DFT results

| Compound | Symmetry | Case | Method | Remark | Substitution energy [eV] |
|---|---|---|---|---|---|
| Al$_{3}$Rh$_{2}$Ru | P4/mmm | Pb on the Al site (Pb$_{\mathrm{Al}}$) (8-fold site), 1 of 12 replaced | DFT (LDA) | doubtful: it includes the strain energy of another functional's geometry | 3.42 |
| AlPS$_{3}$Se | P1 | Co on the Al site (Co$_{\mathrm{Al}}$), 1 of 6 replaced | OFR2 | doubtful: it includes the strain energy of another functional's geometry | 2.60 |
| pyrite-type ruthenium oxide | - | N on the O site (N$_{\mathrm{O}}$), 1 of 32 replaced | r2SCAN+rVV10 | - | 2.73 |
| HgRhF6 | R-3 | Sb substituting for Hg, 1 in 4 | r2SCAN+D3(BJ)-ATM | - | -3.03 |
| rock-salt niobium(IV) carbide | - | W on the Nb site (W$_{\mathrm{Nb}}$), 1 of 16 replaced | r2SCAN+SOC | doubtful | 1.69 |
| BaLa3Ag4 | P4/mmm | In substituting for Ag, 1 in 16 | r2SCAN+SOC | doubtful: it includes the strain energy of another functional's geometry | -0.82 |
| Cs$_{2}$ZrO$_{3}$ (caesium zirconate) | Cmcm | Sc on the Zr site (Sc$_{\mathrm{Zr}}$), 1 of 6 replaced | DFT-HSE06 | - | 3.00 |
| AgAl$_{2}$Cu$_{8}$Pt | P1 | Li on the Ag site (Li$_{\mathrm{Ag}}$), 1 of 4 replaced | DFT (LDA) | doubtful: it includes the strain energy of another functional's geometry | -0.53 |